Compound, Space group, Case, Method, Remark, Result
CaHf2Ni9, R-3m, "Hf_Ni^{×} center (site 2 of 3), 36 atoms per supercell", GGA-PBEsol, -, D(E) averaged from about 0.4 eV below to about 0.4 eV above EF 0.863 states/eV per atom; total spin moment ms of the cell 0.000 μ_B; highest spin moment of any atom 0.000 μ_B
MgCeNi4, F-43m, "Li substituting for Mg, 1 in 8", GGA-PBEsol, doubtful, total spin moment ms of the cell 0.912 μ_B
Co7Si, Fm-3m, "Al_Si center, on 1 of 4 sublattice sites", GGA-PBEsol, -, lattice parameter along the a axis 6.934 angstrom; mean dopant-site bond length (CN = 12) 2.484 angstrom; relative change in volume per atom 0.734 %
WSi3O8, C222, -, GGA-PBEsol, -, Si–neighbour distance averaged over the 6 closest atoms 1.809 angstrom
In4Sn5, I4/mmm, "Ga_Sn center (next to 8 In and 4 Sn), on 1 of 15 sublattice sites", vdW-DF2, doubtful, D(E) averaged from about 0.4 eV below to about 0.4 eV above EF 0.467 states/eV per atom
MnSnSb2O8, Cmmm, "(010) surface, 6.8 Å film", PET-OMat-S (machine-learned potential), not the ground state, surface formation energy 0.42 J/m^2
YPt2GaSi(100) surface, P4/nmm, 4.1 Å thick film, r²SCAN, -, calculated energy band gap 0.00 eV
ordered Ga0.5Al0.5As, P3m1, "V_Al^{×} center (site 2 of 3), 48 atoms per supercell", LDA, "doubtful: the moment doesn't fit the electron count, so bands are partly filled on this k-mesh", total spin moment ms of the cell 1.108 μ_B; highest spin moment of any atom 0.489 μ_B
scheelite-type CaMoO4, I41/a, "Ir_Ca center, on 1 of 8 sublattice sites", LDA, doubtful: it includes the strain energy of another functional's geometry, energy of substitution 11.16 eV
In7P2Sb5, P1, "Te_Sb center (site 5 of 5), on 1 of 10 sublattice sites", LDA, doubtful: it includes the strain energy of another functional's geometry, energy of substitution -0.01 eV
TiWCr2N2, P4mm, -, OFR2, -, D(E) averaged from about 0.2 eV below to about 0.2 eV above EF 0.428 states/eV per atom
Zn2SnGeW2O12, P-3, -, GGA-PBEsol, doubtful, hole conductivity effective mass (directional harmonic mean) 3.770 m₀
MgMnPd6, I4mm, "(100) surface, 9.7 Å film", GGA-PBEsol, -, workfunction 4.78 eV
Hf2TiIrO8, Cmm2, -, GGA-PBEsol, -, D(E) averaged from about 0.4 eV below to about 0.4 eV above EF 0.392 states/eV per atom; highest spin moment of any atom 0.038 μ_B
SnZnSSe, -, "Br substituting for Se in a sheet, 25% Br", HISS, doubtful, calculated largest Eg near the Fermi energy 0.780 eV
NaSr3TaO6, R-3c, "V_Sr^{×} center, 44 atoms per supercell", BLYP, -, total spin moment ms of the cell 2 μ_B; highest spin moment of any atom 0.347 μ_B